Crystal	Space group	Case	Theory	Remark	net spin moment [μB per atom]
orthorhombic Ga3Fe10La	#42	-	DFT-PBE	-	1.5
rhombohedral AlFeLa2O6	#148	-	LDA+U	not the ground state	0.5
orthorhombic CrCu2OF4	#63	-	PBE+U	-	0.2
orthorhombic AlCo2Ir	#71	-	DFT (LDA)	-	0.8
tetragonal Fe2CuSr3O6	#123	-	DFT-PBEsol	-	0.5
Cd3MnO4	Pm-3m	-	DFT-PBE	-	0.0
orthorhombic NiCo3Fe4	#65	-	DFT-PBE	-	2.1
trigonal MnCo2Fe3	#164	under biaxial strain of +2% in the (10-10) plane	DFT-r2SCAN	-	2.5
trigonal CuCo	#156	+1% equibiaxial strain in (0001), other strain components zero	DFT-PBE	-	0.8
orthorhombic Ni2PdPt3Co2	#25	under biaxial strain of -1% in the (100) plane	DFT-PBE	-	0.8
tetragonal Cu2SrB2O6	#140	under biaxial strain of +3% in the (100) plane	RPBE+U	not the ground state; doubtful	0.2
tetragonal SmNaS2	#123	under biaxial strain of -0.8% in the (001) plane	DFT-PBE	-	1.2
orthorhombic Cr2Y5B7	#65	-	DFT-PBE	-	0.1
Eu2GaAl3	R-3m	-2.25% biaxial strain in the (0001) plane	DFT-PBEsol	-	2.3
Rb2NiV2O7	P21212	-	PBE+U	-	0.2
hexagonal MnSTe	#187	-	DFT-r2SCAN	-	1.0